Computed values

At the HSE06 hybrid DFT level, $\mathrm{V_{O}}$-$\mathrm{Ti_{Hf}}$ in o-HfO$_2$ (Pca2$_1$) (charge -1, spin 1/2, on the O site with 4 Hf at a mean 2.18 Å, about C1 symmetry, nucleus: O with 2 Hf at 2.00 to 2.07 Å and 1 Ti at 2.13 Å, 2.13 Å from the atom with the most spin) (remark: the electron may be partly the host's own) shows a principal ¹⁷O hyperfine value (smallest in size) of 2.84 MHz, a principal ¹⁷O hyperfine value (middle in size) of 3.27 MHz, a principal ¹⁷O hyperfine value (largest in size) of -4.30 MHz and a core-polarization part of the isotropic ¹⁷O hyperfine coupling of 1.09 MHz. At the HSE06 hybrid DFT level, $\mathrm{O_{i}}$-$\mathrm{Zr_{Si}}$ in alpha-quartz SiO$_2$ (P3$_2$21) (charge +1, spin 1/2, about C1 symmetry, nucleus: O with 1 O at 1.31 Å and 1 Si at 1.71 Å, 1.31 Å from the atom with the most spin) shows a principal ¹⁷O hyperfine value (smallest in size) of 23.2 MHz, a principal ¹⁷O hyperfine value (middle in size) of 27.1 MHz, a principal ¹⁷O hyperfine value (largest in size) of -154 MHz and a core-polarization part of the isotropic ¹⁷O hyperfine coupling of 47.4 MHz. At the HSE06 hybrid DFT level, $\mathrm{Si_{Hf}}$-$\mathrm{Ga_{Hf}}$ in HfZrO$_4$ (Pc) (polar orthorhombic phase, Hf and Zr in alternate (001) planes, charge 0, spin 1/2, about C1 symmetry, nucleus: O with 1 Ga at 1.89 Å, 1 Zr at 2.15 Å and 1 Hf at 2.22 Å, 2.99 Å from the atom with the most spin) (remark: a lower, rearranged state exists) shows a principal ¹⁷O hyperfine value (smallest in size) of -0.24 MHz, a principal ¹⁷O hyperfine value (middle in size) of -0.31 MHz, a principal ¹⁷O hyperfine value (largest in size) of -9.32 MHz and a core-polarization part of the isotropic ¹⁷O hyperfine coupling of 2.33 MHz. At the HSE06 hybrid DFT level, $\mathrm{Ge_{Al}}$-$\mathrm{Ga_{Al}}$ in alpha-Al$_2$O$_3$ (charge 0, spin 1/2, about C3 symmetry, nucleus: O with 3 Al at 1.83 to 1.96 Å and 1 Ge at 1.97 Å, 1.97 Å from the atom with the most spin, mean of 3 alike) (remark: this charge is never the stable one) shows a principal ¹⁷O hyperfine value (smallest in size) of -114 MHz, a principal ¹⁷O hyperfine value (middle in size) of -114 MHz, a principal ¹⁷O hyperfine value (largest in size) of -174 MHz and a core-polarization part of the isotropic ¹⁷O hyperfine coupling of 14.5 MHz. According to HSE06 hybrid DFT, $\mathrm{C_{O}}$-$\mathrm{Be_{Ga}}$ in beta-Ga$_2$O$_3$ (C2/m) (charge 0, spin 1/2, on the Ga site with 4 O at a mean 1.84 Å and the O site with 3 Ga at a mean 1.87 Å, about C1 symmetry, nucleus: O with 1 Be at 1.67 Å and 3 Ga at 2.00 to 2.09 Å, 2.8 Å from the atom with the most spin) (remark: this charge is never the stable one) has a principal ¹⁷O hyperfine value (smallest in size) of -8.90 MHz, a principal ¹⁷O hyperfine value (middle in size) of -8.96 MHz, a principal ¹⁷O hyperfine value (largest in size) of -22.0 MHz and a core-polarization part of the isotropic ¹⁷O hyperfine coupling of 3.21 MHz. According to HSE06 hybrid DFT, $\mathrm{Mn_{Zr}}$ in m-ZrO$_2$ (charge -2, spin 5/2, about C1 symmetry, nucleus: O with 3 Zr at 2.10 to 2.21 Å and 1 Mn at 2.33 Å, 2.33 Å from the atom with the most spin) has a principal ¹⁷O hyperfine value (smallest in size) of -4.28 MHz, a principal ¹⁷O hyperfine value (middle in size) of -4.60 MHz, a principal ¹⁷O hyperfine value (largest in size) of -7.77 MHz and a core-polarization part of the isotropic ¹⁷O hyperfine coupling of 0.56 MHz. According to HSE06 hybrid DFT, B on Mg's site next to Ti on Mg's site in MgO (Fm-3m) (charge -1, spin 1, about Cs symmetry, nucleus: O with 1 B at 1.35 Å, 4 Mg at 2.02 to 2.26 Å and 1 Ti at 2.28 Å, 2.28 Å from the atom with the most spin) has a principal ¹⁷O hyperfine value (smallest in size) of -3.98 MHz, a principal ¹⁷O hyperfine value (middle in size) of -10.1 MHz, a principal ¹⁷O hyperfine value (largest in size) of -15.8 MHz and a core-polarization part of the isotropic ¹⁷O hyperfine coupling of 1.38 MHz. At the HSE06 hybrid DFT level, Os on Ti's site in rutile TiO2 (P42/mnm) (charge -1, spin 1/2, about C2h symmetry, nucleus: O with 2 Ti at 1.94 to 1.95 Å and 1 Os at 2.00 Å, 2.0 Å from the atom with the most spin, mean of 2 alike) shows a principal ¹⁷O hyperfine value (smallest in size) of 6.87 MHz, a principal ¹⁷O hyperfine value (middle in size) of -8.13 MHz, a principal ¹⁷O hyperfine value (largest in size) of 8.33 MHz and a core-polarization part of the isotropic ¹⁷O hyperfine coupling of 3.37 MHz.